CaZn5 (space group P6/mmm, #191) by WC -> density of states within about 0.2 eV of the Fermi energy 0.346 states/eV per atom
MnAs2O4 (space group P42/mbc, #135) by GGA-PBEsol (remark: not the ground state) -> V/N 15.0 A^3/atom